DFT results

1T-hafnium disulphide, external pressure of 8 GPa; rVV10; volume per atom 20 Å^3/atom
rhombohedral Mg2Cd5Se7 (R3m, no. 160); vdW-DF-cx; computed minimum direct energy gap 0.994 eV
β-gallia, external pressure of 10 GPa; DFT-LDA; computed band-gap energy 2.5 eV [measured: Ga2O3 (C2/m) at ambient pressure: band gap 4.85 eV (300 K)]
tetragonal RbLiWO4 (I-4, no. 82); EV93; orientationally averaged electronic relative permittivity ε_r,∞ 2.455; long-wavelength index of refraction (isotropic average) 1.567; Δn (n_e − n_o) 0.004
rhombohedral In7P2As4Sb (R3m, no. 160); DFT (PBEsol) (remark: without LO-TO splitting); top zone-centre optical mode 308 1/cm
TiAu2 (I4/mmm), +2.4% uniaxial strain along [100]; HSE06 hybrid DFT; softest optical mode frequency at q = 0 (negative if unstable) 109.9 1/cm
monoclinic K4HCl2Br (P2/m, no. 10); r2SCAN meta-GGA (remark: doubtful); reciprocal of the direction-averaged inverse hole effective mass 4.680 mₑ
Ca3HgF8 (Pm-3m); DFT-LDA (remark: doubtful: it includes the strain energy of another functional's geometry); E_f -3.5 eV/atom
tetragonal Ag2ZnSiS4 (I-4, no. 82); SCAN+rVV10; computed minimum direct energy gap 2.144 eV [measured: Ag2ZnSiS4 (monoclinic, Pc): band gap 3.28 eV (direct)]
VNi2Al (Fm-3m); PET-OMat-S (machine-learned potential); E_f -0.4 eV/atom
Ba2CdH6 (Fm-3m); DFT (PBEsol); volume per atom 14 Å^3/atom
tetragonal ZrGaZn2 (I4/mmm, no. 139); PET-OMAD-S (machine-learned potential); softest optical mode frequency at q = 0 (negative if unstable) 18.80 1/cm
monoclinic Y10PN (P2/m, no. 10), (001)-plane biaxial strain: +3%; r2SCAN meta-GGA; softest optical mode frequency at q = 0 (negative if unstable) 33.96 1/cm
monoclinic Ca2AlSn3Ge4 (Cm, no. 8); PET-MAD-S 1.6 (machine-learned potential) (remark: doubtful: it relaxed to a cell whose proportions differ from the given one's by over 8%); E_f -0.2 eV/atom
rhombohedral HfZrCrMo3 (R3m, no. 160); DFT (PBEsol); softest optical mode frequency at q = 0 (negative if unstable) 137.4 1/cm
orthorhombic copper germanium sulphide (Imm2, no. 44), -1.2% [001] uniaxial strain; SOGGA; volume per atom 18 Å^3/atom